r²SCAN run on Au5Al2Bi (space group Immm) finished: average atomic basin volume of gold from Bader analysis = 24.3 Å³, average atomic basin volume of aluminum from Bader analysis = 6.6 Å³, average atomic basin volume of bismuth from Bader analysis = 22.9 Å³
r²SCAN run on BiPd2Sb (space group P-6m2) finished: K_0 = 107 GPa
r²SCAN run on YScPtGa (space group Amm2) finished: energy width ΔE of the hyperbolic window = 0.00 eV, avg. Im ε_inter for λ from 800 to 2500 nm = 41
HSE run on Cs2Pd3US6 (space group Fmmm) finished: calculated lowest direct bandgap = 1.77 eV
r2SCAN+rVV10 run on C13H15N3O2 (space group P-1) finished: electron effective mass m_e* at 11° to [1−11] = 16 m_0, electron effective mass m_e* at 9° to [011] = 43 m_0
r2SCAN+rVV10 run on C10H20N2O2 (space group P-1) finished: 2p orbital population per N atom (occupied states) = 3.9, centre of gravity of the occupied N 2p states with respect to the top of the valence band = -5.05 eV
r²SCAN run on quadruple perovskite PrCu3Mn4O12 (space group Im-3) finished: average on-site plus induced spin moment μ_s per Mn = 2.49 μ_B
r2SCAN+rVV10 run on YCsS4 (space group P4/nbm) finished: smallest sulfur–sulfur separation d_min = 2.11 Å, minimum yttrium–sulfur bond distance d_min = 2.85 Å, minimum cesium–sulfur bond distance d_min = 3.56 Å
r²SCAN run on La2Mg3Cu9 (space group C222) finished: average atomic basin volume of lanthanum from Bader analysis = 21.2 Å³, average atomic basin volume of magnesium from Bader analysis = 6.2 Å³, average atomic basin volume of copper from Bader analysis = 19.0 Å³
r2SCAN shifted to the HSE06 gap+SOC run on Bi2O3 (space group Fdd2) finished: refractive index n_a at 589 nm = 2.73, b-axis refractive index at 589 nm = 2.85, refractive index at 589 nm for light polarized along c = 2.57 [experiment: Bi2O3 (P21/c): refractive index 2.45 (at 589 nm); Bi2O3 (monoclinic, P21/c): refractive index 2.45 (at 589 nm, only one index listed)]
r2SCAN+rVV10 run on r-BS (space group R-3m) finished: E_form = -0.49 eV/atom
r²SCAN run on Ti6MnFe5 (space group Cmmm) finished: interband ε_2 at 0.5 eV = 8.2, interband ε_2 at 0.75 eV = 5.0, interband ε_2 at 1 eV = 11, interband ε_2 at 1.25 eV = 18, interband ε_2 at 1.5 eV = 22, interband ε_2 at 2 eV = 40
r2SCAN+rVV10 run on Pd2IrSr8 (space group C2/m) finished: palladium electric field gradient (V_zz) = 5.78 ×10²¹ V/m², (V_xx − V_yy)/V_zz at the Pd site = 0.55, Pd quadrupolar coupling constant C_Q (absolute value) = 92.3 MHz, highest-frequency Pd NQR line = 26.3 MHz
r2SCAN+rVV10 run on C13H12ClCuN9S (space group Cmc21) finished: average atomic basin volume of copper from Bader analysis = 10.6 Å³, average atomic basin volume of carbon from Bader analysis = 9.0 Å³, average atomic basin volume of nitrogen from Bader analysis = 13.8 Å³, average atomic basin volume of hydrogen from Bader analysis = 4.7 Å³, average atomic basin volume of sulfur from Bader analysis = 31.5 Å³, average atomic basin volume of chlorine from Bader analysis = 34.1 Å³
r2SCAN+rVV10 run on BiAuNaK (space group P21/m) finished: m*_h,b = 0.38 m_0, effective mass of holes in a direction inclined at 11° to [101] = 0.60 m_0, effective mass of holes in a direction inclined at 20° to [10−1] = 2.3 m_0
r2SCAN+rVV10 run on YFrTe4 (space group P4/nbm) finished: E_form = -1.11 eV/atom
r²SCAN run on NpK2Cs3O6 (space group C2/m) finished: m*_DOS (electrons) = 36 m_0, CB effective density of states at room temperature = 5.5e+21 per cm³, spacing of the two lowest CBs = 0.88 eV, effective mass (holes) = 3.2 m_0, DOS effective mass m*_DOS (holes) = 8.7 m_0, effective density of states for holes at room temperature = 6.5e+20 per cm³
r2SCAN+U shifted to the HSE06 gap run on Li2FeCrP2O8 (space group P21/m) finished: direct absorption onset at α = 1 μm⁻¹ = 3.57 eV, calculated excess of the optical onset over the energy gap = 0.02 eV, direct absorption onset at α = 10 μm⁻¹ = 7.62 eV, direct-transition absorption coefficient α(589 nm) = 0.00 per μm, η_max of an ideal 0.5 μm thick solar cell (direct transitions only) = 0.6 %
r2SCAN+U+rVV10 run on In2MnCaCl6 (space group R-3) finished: largest sphere-integrated spin magnetic moment = 4.48 μ_B
r²SCAN run on ordered ScSb0.75As0.25 (space group Cmmm) finished: interband ε_2 at 0.5 eV = 6.0, interband ε_2 at 0.75 eV = 3.9, interband ε_2 at 1 eV = 14, interband ε_2 at 1.25 eV = 17, interband ε_2 at 1.5 eV = 17, interband ε_2 at 2 eV = 14
r2SCAN+rVV10 run on Ho7PtI12 (space group R-3) finished: CBM effective mass = 0.93 m_0
r2SCAN+rVV10 run on La5YBi6 (space group C2/m) finished: density of states at the Fermi level with spin-orbit coupling = 0.17 per eV per atom
r²SCAN run on SmCH (space group C2/m) finished: small-sphere absorption in water over the 400–700 nm range = 39 μm²/μm³, small-sphere absorption in water over the 700–1350 nm range = 9.3 μm²/μm³
r²SCAN run on In6Pd4Ca (space group P-6m2) finished: minimum palladium–indium bond distance d_min = 2.72 Å, minimum calcium–indium bond distance d_min = 3.41 Å